Computed values

Crystal & System & Method & Remark & Result \\
\hline
aqueous cleavage of the Hf-O bond of Hf(OH)3-OTi(OH)3 (a cluster model of doped or mixed HfO2) by OH⁻ & explicit solvation by 3 extra waters, 1 molar etchant, hydrolytic mechanism & PBE0-D3(BJ)/SMD//B3LYP-D4 & this method missed its lab check; the metal has fewer neighbors than in many solids, so may react far more easily than its film; the metal may hold too few waters; ωB97M-V's barriers on metals are below measured ones; forms with a further bridge, which can be much lower, were left out & free energy of activation ΔG_act (25 °C, max. rise from reactants or any prior minimum) 64.2 kJ/mol; per-bond log10 TST rate (rate in s⁻¹) for 1 M etchant at T = 25 °C 1.5 \\
Si & defect pair of substitutional Au and substitutional C, charge -1, spin 1, about C3v symmetry, nucleus: Si with 4 Si at 2.36 Å, 6.22 Å from the atom with the most spin, mean of 3 alike & HSE06 & the isotropic part lacks core polarization & isotropic hyperfine constant a(²⁹Si) -6.88 MHz; anisotropic HF interaction constant b for ²⁹Si (defined by A∥ = a + 2b) -1.22 MHz \\
reaction RuO(dmpd)* → Ru(dmpd)* + O* on Ru(0001) & dmpd: 2,4-dimethylpentadienyl & r²SCAN+rVV10//rev-vdW-DF2 & the same calculation in rev-vdW-DF2 missed its lab check; the barrier may be far too high, as the path may not begin at the reactant's lowest pose & Ea from the adsorbed reactant 0.43 eV \\
the aqueous oxidation of the Ge-H bond of Ge(OH)3-H by peracetic acid & 3 further explicit waters, etchant at 1 mol/L, an alternative to the lowest path found, one-step oxidation & ωB97M-V/C-PCM//B3LYP-D4 & this method missed its lab check; probably too high, as this functional overestimates saddles with a long O-O bond; ωB97M-V's barriers for Ge and SiGe are far above those from measured etch rates & free energy of activation ΔG_act (25 °C, max. rise from reactants or any prior minimum) 149.2 kJ/mol \\
the gas-phase reaction Sn(NEtMe)4 + HF → SnF(NEtMe)3 + HNEtMe & - & transition-state theory on ωB97M(2)//PBE0-D3(BJ) & not checked against measurements; the reactants first form a complex; the barrier from the reactants' complex may be much higher & log10(k_obs/s⁻¹) under pseudo-first-order conditions, 100 Pa co-reactant, 300 °C 6.2; log10(k_obs/s⁻¹) under pseudo-first-order conditions, 100 Pa co-reactant, 400 °C 5.6 \\
gaseous CClBrI & name: bromochloroiodomethyl radical & ωB97X-D3(BJ) & - & C-Cl internuclear distance 1.694 Å; C-Br internuclear distance 1.856 Å; C-I internuclear distance 2.047 Å; θ(Br–C–Cl) 117 degrees; θ(Br–C–I) 119 degrees; θ(Cl–C–I) 119 degrees \\
amorphous InGaZnO4 & H atom (neighbours Zn at 1.75 Å (which has 3 O), In at 1.87 Å (4 O); nearest O at 2.76 and 2.76 Å; H at 2.13 Å) at an O vacancy holding two H (charge +1; as two H on metals; the missing O was bonded to 2 In, 1 Ga and 1 Zn; nearest metals In at 2.1 Å, Zn at 2.2 Å, Ga at 2.3 Å, In at 2.7 Å and Zn at 3.1 Å) & r2SCAN & a learned potential made the glass; the structure isn't a minimum in HSE06; this form is never the stable one in HSE06 & s contribution to the local spin moment in the PAW sphere 0.015 electrons \\
gaseous ZnMeBr⁻ & doublet, anion of: bromo(methyl)zinc & ωB97X-D3(BJ) & - & Zn Hirshfeld charge -0.04 e; methyl ligand Hirshfeld charge q(Me) -0.40 e; Br Hirshfeld charge -0.56 e; integrated spin density on the Zn atom (Hirshfeld partitioning) 0.75; Hirshfeld spin population of the methyl group 0.17; integrated spin density on the Br atom (Hirshfeld partitioning) 0.08 \\
SiO2/strained-Si0.75Ge0.25(001) (in-plane lattice constant of Si) & O atom (bonded to 2 Si at 1.59 to 1.74 Å with an angle of 125°; 3.4 Å from the defect's centre; 1.4 Å into the amorphous SiO2 from the interface) at an O vacancy with added F (charge -1; 3.8 Å into the amorphous SiO2 from the interface) in a stack & HSE06 ΔSCF & atoms' shifts narrowly missed their lab check; one small model of the interface; the alloy is an ordered stand-in & ΔBE(O 1s) vs. the interior mean of defect-free amorphous SiO2 -2.09 eV \\
SiCl/Mo(110) & 1.12 nm² of surface per periodic cell & RPBE//rev-vdW-DF2 & the surface itself rearranges; at best metastable in rev-vdW-DF2; a forced packing, past saturation & average formation energy ΔE_form per adsorbed species at 14.3 adsorbates/nm², with gaseous SiH4, HCl and H2 as references 0.05 eV \\
bare GaN(10-10) & - & HSE06//r²SCAN+rVV10 & a thin slab's edges, which may be those of its other face & valence band edge energy on the absolute vacuum scale -6.27 eV; E_CBM − E_vac -3.43 eV \\
interstitial H segregated to the NiAl(110)/3C-SiC(111) interface with Si termination of the SiC & one impurity atom per 1.16 nm², near-coincidence match of 10:14 surface cells, in-plane rotation 10.9°, misfit accommodated by straining SiC 1.4% and -0.6% & r2SCAN & this method missed its lab check; an idealized interface, with no sites tried inside the SiC & free-surface minus interface segregation energy per solute atom (Rice-Wang, negative = embrittling), with the solute on the NiAl fracture surface -0.56 eV; change in work of separation per unit area, solute on the NiAl fracture surface -0.08 J m⁻² \\